First-principles data

rev-vdW-DF2 predicts that the band of the O-H stretch of hydrogen-bonded OH bonded to two Hf (the 2nd highest in wavenumber of 3 such; one mode per cell) at the reacting site after the step (O)2HfCl2* + H2O → (O)2HfCl(OH)* + HCl (earlier: HfCl4 binds at O-H and loses Cl as HCl, then the grafted group loses Cl as HCl to another O-H) on hydroxylated monoclinic HfO2(-111) with terminal and bridging OH densities of 2.3 and 2.3 nm⁻² respectively (1.3 nm² cell) (remark: the product may have lower forms) has an average bond length for the stretching mode of 1.010 Å.